DFT results

Formula, Case, Method, Remark, Result
reaction Rh(cod)(Cp)* → Rh(Cp)* + cod* on Rh(111) precovered with 10.2 H per nm², "1.57 nm² cell, cod: 1,5-cyclooctadiene", optB88-vdW//rev-vdW-DF2, the same calculation in rev-vdW-DF2 missed its lab check on clean surfaces' barriers; DFT didn't follow the whole path, "forward barrier Ea,fwd, referenced to the adsorbed reactant 1.49 eV"
"loss of one H atom from adsorbed CH3CH2I to the Ir(111) surface, leaving CH2CH2I* and H*, at a PF3 precoverage of 2.9 per nm²", in-plane cell area 1.03 nm², optB88-vdW//rev-vdW-DF2, the same calculation in rev-vdW-DF2 missed its lab check on clean surfaces' barriers, "forward barrier Ea,fwd, referenced to the adsorbed reactant 1.21 eV; activation barrier for the back reaction starting from separately adsorbed products 0.99 eV; change in transition-state energy from the clean surface, with both energies relative to the gas 0.76 eV"
the reaction Al(CH3)(Cp)* → Al(CH3)* + (Cp)* on Al/Cu-terminated θ-CuAl2(101), -, RPBE//rev-vdW-DF2, -, "forward barrier Ea,fwd, referenced to the adsorbed reactant 0.16 eV"